First-principles data

Compound  Space group  Functional  Remark  Mixing energy relative to SrW<sub>2</sub>S<sub>6</sub> and SrMo<sub>2</sub>S<sub>6</sub> in the C2/m structure [meV atom⁻¹]
monoclinic ordered SrMo<sub>1.5</sub>W<sub>0.5</sub>S<sub>6</sub>  C2  PET-OMAD-S (machine-learned potential)  doubtful: the cell and its end members may not have kept one structure  -0.854
SrMoWS6  C2  HSE06  doubtful: it includes the strain energy of another functional's geometry  -2.278